Simulation summary

Formula & Symmetry & Case & Functional & Average DOS within approximately ±0.2 eV of the Fermi level [states/eV per atom] \\
\hline
Hf₂WTiC₄ & #160 & (11-20) facet, t_film = 4.7 Å & HSE06 hybrid DFT & 0.290 \\